Relaxed structures from a DFT study of these cases:
- tricarbonyl(trimethylenemethane)ruthenium adsorbed on hydroxylated hexagonal La2O3(0001), with 10.0 OH per nm²
- the reaction Ru(tmm)(CO)3 → RuC7H6O3* (in which the surface's O-H bond parts; Ru(tmm)(CO)3 = tricarbonyl(trimethylenemethane)ruthenium) on hydroxylated hexagonal La2O3(0001), with 10.0 OH per nm²
- the reaction O-H* + Ru(tmm)(CO)3 → O-Ru(CO)3(tmm·H)* (Ru(tmm)(CO)3 = tricarbonyl(trimethylenemethane)ruthenium) on hydroxylated hexagonal La2O3(0001), with 10.0 OH per nm²
- the reaction Ru(tmm)(CO)3 → Ru(tmm)(CO)2* + CO (Ru(tmm)(CO)3 = tricarbonyl(trimethylenemethane)ruthenium) on hydroxylated hexagonal La2O3(0001), with 10.0 OH per nm²

They can include metastable forms and reference structures, such as a clean host or a free molecule. Learned potentials proposed many of the starting structures, and made any amorphous part.

A slab (H12La36O60), relaxed in r2SCAN+rVV10 with the first 45 atoms held:
108
Lattice="11.7859 0 0 -5.893 10.2069 0 0 0 32.5" pbc="T T F"
O 1.963 1.134 6
O 5.892 1.134 6
O 9.82 1.134 6
O -0.001 4.536 6
O 3.927 4.536 6
O 7.856 4.536 6
O -1.966 7.938 6
O 1.963 7.938 6
O 5.892 7.938 6
La -0.001 2.267 6.603
La 3.928 2.267 6.603
La 7.856 2.267 6.603
La -1.965 5.67 6.603
La 1.963 5.67 6.603
La 5.892 5.67 6.603
La -3.93 9.072 6.603
La -0.001 9.072 6.603
La 3.928 9.072 6.603
O 3.926 0 8.106
O 7.855 0 8.106
O 11.784 0 8.106
O 1.962 3.402 8.106
O 5.891 3.402 8.106
O 9.82 3.402 8.106
O -0.002 6.805 8.106
O 3.926 6.805 8.106
O 7.855 6.805 8.106
La 1.96 1.131 9.585
La 5.888 1.131 9.585
La 9.817 1.131 9.585
La -0.005 4.533 9.585
La 3.924 4.533 9.585
La 7.853 4.533 9.585
La -1.969 7.936 9.585
La 1.96 7.936 9.585
La 5.888 7.936 9.585
O -0.004 2.265 10.241
O 3.924 2.265 10.241
O 7.853 2.265 10.241
O -1.968 5.668 10.241
O 1.96 5.668 10.241
O 5.889 5.668 10.241
O -3.933 9.07 10.241
O -0.004 9.07 10.241
O 3.924 9.07 10.241
O 5.895 1.042 12.03
O 1.884 1.187 12.039
O 9.885 1.157 12.04
O 5.89 7.922 11.966
O 3.989 4.582 12.08
O 7.794 4.577 12.072
O -1.923 7.886 12.141
O 1.928 7.884 12.132
O -0.017 4.573 12.252
La 3.915 2.223 12.664
La 7.873 2.231 12.653
La 2.04 5.627 12.74
La 5.895 5.772 12.728
La 0 9.062 12.672
La -0.017 2.261 12.79
La -2.074 5.629 12.804
La -3.976 9.106 12.751
La 3.979 9.085 12.752
O 5.896 2.867 14.147
O 5.891 9.861 14.241
O 2.565 3.251 14.32
O 9.267 3.252 14.268
O 4.029 7.189 14.348
O -4.027 7.296 14.325
O 8.145 0.12 14.377
O 3.629 0.239 14.384
H 5.89 3.738 14.635
O -0.005 8.696 15.04
O 1.658 5.847 15.123
O -1.755 5.805 15.209
O 0.029 2.397 15.3
O 5.921 5.195 15.264
La 5.967 0.889 15.656
La 9.753 1.344 15.737
La 2.045 1.382 15.744
La 5.931 7.806 15.74
La 3.698 4.686 15.812
La 8.057 4.446 15.947
La 2.064 7.985 15.883
La -2.042 7.985 15.953
La -0.024 4.623 16.202
O 7.675 2.115 16.637
O 4.289 2.384 16.674
O 4.183 9.38 16.819
O -4.124 9.42 16.88
O 3.823 6.609 17.303
O 7.886 6.583 17.272
O 0.064 6.903 17.303
O -1.81 3.527 17.42
O 1.908 3.574 17.371
H 4.226 2.39 17.634
O -1.11 9.753 17.553
H 4.011 9.114 17.727
H 7.571 0.49 17.772
H -4.107 9.078 17.778
O 1.417 9.749 17.806
H 0.41 9.725 17.952
H 4.183 0.007 18.143
H 9.464 3.152 18.141
H 7.877 6.542 18.233
H 0.012 7.237 18.203
H 2.003 3.563 18.327
H 3.74 6.608 18.259
